Rb$_2$NbBr$_6$Cl [Fd-3m]
functional: hybrid DFT (HSE06)
computed direct gap E$_g$^dir: 2.46 eV

BaMn$_2$SbP [I4mm]
functional: DFT (r2SCAN)
computed direct gap E$_g$^dir: 0.44 eV

ScOF [I4$_1$md]
functional: hybrid DFT (HSE06)
computed direct gap E$_g$^dir: 6.57 eV

sanbornite (BaSi$_2$O$_5$)
functional: hybrid DFT (HSE06)
computed direct gap E$_g$^dir: 6.77 eV

Hg$_3$Mn$_2$Se$_5$ [I-4m2]
functional: r2SCAN+rVV10
computed direct gap E$_g$^dir: 0.42 eV

elpasolite Cs2KAlF6 [Fm-3m]
functional: hybrid DFT (HSE06)
computed direct gap E$_g$^dir: 9.20 eV

SbTeI [Pnma]
functional: hybrid DFT (HSE06)
computed direct gap E$_g$^dir: 1.63 eV

RbTaO$_3$ [R3m]
functional: r2SCANh
computed direct gap E$_g$^dir: 4.36 eV
bandgap calculated with spin–orbit coupling (SOC): 3.62 eV
volumetric mass density: 7.93 g/cm³
energy relative to competing phases: 25 meV/atom

LiAlSiS$_4$ [I222]
functional: HSEsol
computed direct gap E$_g$^dir: 4.79 eV
volumetric mass density: 2.03 g/cm³

defect chalcopyrite CdIn2Se4 [I-4]
functional: r2SCAN+rVV10
computed direct gap E$_g$^dir: 1.40 eV
expt.: smallest direct gap 1.49 eV (β, absorption edge)

(PH4)(PF3)2(PO2F2) [P2]
functional: r2SCAN+rVV10
computed direct gap E$_g$^dir: 5.25 eV

CaIn$_2$Te$_4$ [I-4]
functional: DFT (r2SCAN)
computed direct gap E$_g$^dir: 2.11 eV